First-principles data

Q: What does r2SCAN+rVV10 give for a surface Ir atom (bonded to 9 Ir, and to Cl of the adsorbate; 0.1 Å above the adsorbate-free surface's top heavy atom) beside intact adsorbed SiMe2Cl2 on bare Ir(111) surface (at a coverage of 0.98/nm²) (remark: at best metastable, as a reacted form is lower)?
A: The shortest bond length Ir-Ir is 2.70 Å, the longest bond length Ir-Ir is 2.73 Å and the bond length Ir-Cl (to the adsorbate) is 2.62 Å.